Simulation summary

* Al3Os2 (I4/mmm), antisite Os on the Al sublattice, 4e sublattice of Al: r2SCAN + defect scattering theory (remark: not checked against measurements; it's magnetic in only some functionals) isotropic average of the dilute-limit defect resistivity per at.% 58.0 μΩ cm per at.%, Δρ0,a/c in the dilute limit 22.1 μΩ cm per at.%, dilute-limit defect resistivity per at.% for current along c 130 μΩ cm per at.%
* the gas-phase dissociative ionization e⁻ + SiF2ClBr → SiF2Cl + Br⁺ + 2 e⁻: ωB97M-V//ωB97X-D3(BJ) (remark: not checked against measurements) Eth (thermochemical, 0 K) 15.85 eV
* a-HfO2 with an OH site density of 6.7 sites/nm², dimethylbis(methylcyclopentadienyl)hafnium adsorbed on a full inhibitor layer of bis(dimethylamino)dimethylsilane (bound by SiMe2(NMe2)2 + H* → SiC4H12N* + C2H7N; 1.7 per nm²), 1.19 nm² supercell: optB88-vdW//r2SCAN+rVV10 (remark: not checked against measurements; crowded by its periodic images; one patch of a glass that a learned potential made) molecular E_ads, negative for exothermic adsorption -0.94 eV
* gas-phase reaction TeH(NEtMe) → Te + HNEtMe: transition-state theory on PBE0-D3(BJ) (remark: not checked against measurements; the products need a change of spin) log10 k_uni (s⁻¹) in the high-pressure limit at 200 °C -1.4, log10 k_uni (s⁻¹) in the high-pressure limit at 300 °C 1.1, log10 k_uni (s⁻¹) in the high-pressure limit at 400 °C 2.9
* boron-assisted abstraction MoOF4* + B* → MoOF3* + BF* on Mo(110) precovered with 23.2 B per nm², surface cell area 1.12 nm²: harmonic transition-state theory on r2SCAN+rVV10//rev-vdW-DF2 (remark: the same calculation in rev-vdW-DF2 missed its lab check on clean surfaces' barriers; the barrier may be too high, as the path starts above the reactants' lowest state; the barrier may be too low, as DFT didn't follow the whole path; DFT didn't follow the whole path; may be too fast, as any rise to the separated fragments isn't counted) log10 of the forward rate constant in site⁻¹ s⁻¹ at 200 °C and unit coverages 4.4, log10 of the forward rate constant in site⁻¹ s⁻¹ at 300 °C and unit coverages 5.8, log10 of the forward rate constant in site⁻¹ s⁻¹ at 400 °C and unit coverages 6.9
* the gas-phase dissociative electron attachment e⁻ + SeO(OH) → SeO⁻ + OH: PBE0-D3(BJ)//ωB97X-D3(BJ) (remark: not checked against measurements) Eth (thermochemical, 0 K) 1.15 eV
* SiH2Cl(ads) → SiHCl(ads) + H(ads) on TiSi(210) (Si termination, b < c < a setting): harmonic transition-state theory on optB88-vdW//rev-vdW-DF2 (remark: the same calculation in rev-vdW-DF2 missed its lab check on barriers) log10(kf/s⁻¹) at 200 °C 9.7, log10(kf/s⁻¹) at 300 °C 10.3, log10(kf/s⁻¹) at 400 °C 10.8, log10 of the site-normalized backward rate constant in s⁻¹ at unit coverages, 300 °C 11.1
* AlMe2Cl adsorbed on α-cristobalite SiO2(101) with 4.9 Cl per nm², associative (non-dissociative) adsorption at 0.61 nm⁻²: HSE06-D3//r2SCAN+rVV10 (remark: not checked against measurements; at best metastable, as a reacted form is lower in r2SCAN+rVV10) ΔE_ads relative to ½ [Al(CH3)2Cl]2(g) 0.15 eV
* amorphous InGaZnO4, O atom (neighbours Ga at 2.03 Å (which has 5 O), Zn at 2.06 Å (4 O), In at 2.09 Å (5 O), In at 2.32 Å (6 O); 2.78 Å from the defect) at an O vacancy holding one H (charge +1; as H on metal; the missing O was bonded to 1 In, 1 Ga and 2 Zn; nearest metals Ga at 1.9 Å, In at 2.3 Å, Zn at 2.6 Å, Zn at 3.1 Å and In at 3.6 Å): DFT (r2SCAN) (remark: such values missed their lab check; a learned potential made the glass; includes a lasting rearrangement of the glass) ¹⁷O quadrupolar coupling constant C_Q -2.35 MHz, asymmetry parameter η of the electric field gradient tensor 0.57
* Chevrel phase CdMo6S8, r2SCAN-relaxed structure: r2SCAN+SOC + Boltzmann transport with a constant mean free path (remark: the same calculation in r2SCAN missed its lab check) 295 K ordinary Hall coeff. (low field, B along a, − for electrons, + for holes) 1.29 ×10⁻¹⁰ m³/C, initial slope dρ_H/dB of the ordinary Hall resistivity at 295 K for B ∥ c (negative if electron-like) -5.44 ×10⁻¹⁰ m³/C, ordinary Hall coefficient R0 in the weak-field limit at 295 K, averaged over directions (negative for electron-like carriers) -0.951 ×10⁻¹⁰ m³/C
* reaction Ru(C2H5)Cp(CO)2* → Ru(C2H5)(CO)2* + (Cp)* on Ru(0001) precovered with 7.5 H per nm², surface cell area 1.59 nm²: harmonic transition-state theory on optB88-vdW//rev-vdW-DF2 (remark: the same calculation in rev-vdW-DF2 missed its lab check on clean surfaces' barriers; DFT didn't follow the whole path; may be too fast, as any rise to the separated fragments isn't counted) log10(kf/s⁻¹) at 200 °C 7.5, log10(kf/s⁻¹) at 300 °C 8.5, log10(kf/s⁻¹) at 400 °C 9.1, log10 of the unblocked reaction probability per gas-surface encounter at 300 °C (no blocking by the layer) 0.0
* (0001)-oriented α-Al2O3 with a hydroxylated surface (15.3 bridging OH sites/nm²), band of the bend of CH bonded to two C and Hf (the 5th highest in wavenumber of 8 such; 2 modes per cell) at the reacting site after the step O-H* + Hf(MeCp)2Me(OMe) → O-Hf(MeCp)2(OMe)* + CH4, cell area 1.4 nm²: r2SCAN+rVV10 (remark: the product may have lower forms) assigned motion's contribution to the vibrational band 69 %
* CoSi (P2_13), randomly distributed C interstitials, 3.1 defects per 100 lattice sites: DFT-PBEsol (remark: the interstitials may not be on their most stable site) g(EF), electronic density of states per atom at the Fermi level 0.28 states/(eV atom)
* HfO4Zr (Pc), substitutional F impurity at the O site, polar orthorhombic phase, Hf and Zr in alternate (001) planes, charge +1, on the O site with 2 Hf at 2.04 to 2.13 Å and 1 Zr at 2.17 Å, atom: Hf with 6 O at 2.09 to 2.21 Å and 1 F at 2.14 Å, 2.1 Å from the defect: DFT (r2SCAN) ground-state q_Bader(Hf) 2.67 e, Δq_Bader(Hf) relative to the pristine bulk 0.01 e
* NTi (Fm-3m), close-packed step with a square microfacet (A-step) on the N termination of the (111) surface, unreconstructed monolayer-high step on vicinal (112) with 6.9 Å wide terraces, second most favorable edge termination in PBEsol at the midpoint of the chemical potential range, 3-fold Ti as its least coordinated atom, N-deficient by 1.3 atoms per step repeat compared with bulk plus terraces, at the 5-fold coordinated N atom with a 2.53 Å bond cutoff: DFT-PBEsol outward displacement from the bulk position normal to the vicinal surface 0.02 Å, mean bond-length relaxation (d − d_bulk)/d_bulk -2.1 %
* anatase (O2Ti), K in an interstitial position: hybrid DFT (HSE06) (remark: a lower state may be missing; this method missed its lab check) highest thermodynamically stable charge state 1 e, minimum stable charge q_min 0.00 e